N<sub>2</sub>O on GaN(0001) where each top Ga atom carries either OH (three in four) or H<sub>2</sub>O (one in four), 0.95 intact molecules per nm²
functional: r2SCAN+rVV10
remark: the slab has an unscreened polarization field; the surface is metastable, as it has a lower form
adsorbate net charge from Bader analysis: -0.01 e
vacuum level shift ΔE<sub>vac</sub> due to adsorption: -0.04 eV

HCOOH adsorbed on Ru(0001) already carrying 4.9 C<sub>2</sub>H<sub>5</sub> adsorbates per square nanometre, supercell area of 1.02 nm²
functional: rev-vdW-DF2
remark: the layer has a lower arrangement that the search missed; the search may have missed a lower arrangement of the layer
q<sub>ads</sub> (Bader): -0.14 e
work function change upon adsorption, ΔΦ: -0.23 eV
ω<sub>max</sub> of the adsorbate (harmonic): 2965 cm⁻¹

H<sub>2</sub>O* on hfac-precovered Ir(111) (1.9 hfac/nm²), 1.61 nm² cell, hfac: hexafluoroacetylacetonate
functional: rev-vdW-DF2
remark: the layer rearranges into a higher form than its reference, and a lower one may exist
q<sub>ads</sub> (Bader): 0.16 e
work function change upon adsorption, ΔΦ: -0.08 eV
ω<sub>max</sub> of the adsorbate (harmonic): 3447 cm⁻¹

C2 adsorbed on Rh(211) already carrying 3.7 CHC adsorbates per square nanometre, supercell area of 1.07 nm²
functional: rev-vdW-DF2
q<sub>ads</sub> (Bader): -0.63 e
work function change upon adsorption, ΔΦ: 0.17 eV
ω<sub>max</sub> of the adsorbate (harmonic): 1284 cm⁻¹

SiHCl<sub>2</sub>/IrSi(011) (b < a < c setting, Si-terminated) with 19.1 Ir/nm² preadsorbed, supercell area of 1.57 nm²
functional: rev-vdW-DF2
remark: an adsorbed state may be short-lived
q<sub>ads</sub> (Bader): 0.47 e
work function change upon adsorption, ΔΦ: -0.06 eV
ω<sub>max</sub> of the adsorbate (harmonic): 2154 cm⁻¹

α-cristobalite SiO<sub>2</sub>(101) with 4.9 F per nm² and adsorbed C<sub>2</sub>H<sub>6</sub>, 0.61 intact molecules per nm²
functional: r2SCAN+rVV10
adsorbate net charge from Bader analysis: 0.01 e
vacuum level shift ΔE<sub>vac</sub> due to adsorption: -0.06 eV

NiCl/NiSi<sub>2</sub>(111) (Si termination, N(CH<sub>3</sub>)<sub>2</sub> precoverage 3.5 nm⁻²), supercell area of 1.15 nm²
functional: rev-vdW-DF2
q<sub>ads</sub> (Bader): -0.64 e
work function change upon adsorption, ΔΦ: 0.65 eV
ω<sub>max</sub> of the adsorbate (harmonic): 309 cm⁻¹

Mo(acac)3 adsorbed on Mo(110) precovered with 8.0 CO per nm², 1.75 nm² cell, acac: acetylacetonate
functional: rev-vdW-DF2
q<sub>ads</sub> (Bader): -0.69 e
work function change upon adsorption, ΔΦ: -1.71 eV
ω<sub>max</sub> of the adsorbate (harmonic): 3123 cm⁻¹

SiBrCl* on tetragonal MoSi<sub>2</sub>(110) (Mo/Si termination)
functional: rev-vdW-DF2
remark: some starts fell apart, so it may be short-lived
q<sub>ads</sub> (Bader): -0.52 e
adsorbate-induced work function change, one adsorbate per 1.25 nm²: 0.33 eV
ω<sub>max</sub> of the adsorbate (harmonic): 522 cm⁻¹

SiH2I adsorbed on Co/Si-terminated CoSi(100) precovered with 3.4 CH2CHCH2 per nm², 1.17 nm² cell
functional: rev-vdW-DF2
remark: the layer rearranges into a higher form than its reference, and a lower one may exist
q<sub>ads</sub> (Bader): 0.01 e
work function change upon adsorption, ΔΦ: 0.15 eV
ω<sub>max</sub> of the adsorbate (harmonic): 2158 cm⁻¹

Al(CH<sub>3</sub>)<sub>2</sub> on Al-terminated RuAl(100) pre-covered with 3.1 Cp nm⁻², supercell area of 1.61 nm²
functional: rev-vdW-DF2
remark: an adsorbed state may be short-lived
q<sub>ads</sub> (Bader): 0.78 e
work function change upon adsorption, ΔΦ: -0.21 eV
ω<sub>max</sub> of the adsorbate (harmonic): 2998 cm⁻¹